* InPS4 (I-4): PBEsol ΔH_f -0.5 eV atom⁻¹
* Cr2MoSi6 (C222), -2.4% (001) biaxial strain: PET-OMAD-S+D3(BJ) (machine-learned potential) strain energy 20.68 meV atom⁻¹, mean in-plane normal stress in the tension-positive convention -12.46 GPa
* PtTe2, sheet: PBEsol calculated energy gap 0.7 eV
* MoWPb2O8 (I-4), +1.5% (100) biaxial strain: PBE (remark: doubtful) hole effective mass (harmonic mean over directions) 1.601 m0
* cubic zirconium(III) nitride, +2% [111] uniaxial strain: PBE calculated energy gap 0.0 eV [observed: unstrained ZrN (NaCl type, Fm-3m): band gap = 0 eV (a metal, no gap)]
* NiFe2 (P-3m1), +2% (0001) biaxial strain: PBE magnetization M 2.0 μB per atom
* VTaO4 (Cmmm), +0.5% biaxial strain in the (100) plane: PET-OMat-S (machine-learned potential) strain energy 0.896 meV atom⁻¹, mean in-plane normal stress in the tension-positive convention 2.422 GPa
* ferroelectric orthorhombic hafnium(IV) oxide, -3.6% (001) biaxial strain: RPBE strain energy 42.35 meV atom⁻¹, mean in-plane normal stress in the tension-positive convention -17.11 GPa
* VTiNb2Si4 (Pmm2), -1.2% [100] uniaxial strain: PBEsol V/N 15 Å³ per atom
* CuI (copper monoiodide) (P4/nmm): PBE+D3(BJ) calculated lowest direct bandgap 1.500 eV [observed: CuI (γ, F-43m): band gap = 3.1 eV (direct)]
* SnGe3HfSiN8 (Pm): WC (remark: doubtful: it includes the strain energy of another functional's geometry) ΔH_f -0.4 eV atom⁻¹
* ZrTiO4 (zirconium titanate) (Cmmm), +0.5% (001) biaxial strain: PET-OMAD-S (machine-learned potential) V/N 12 Å³ per atom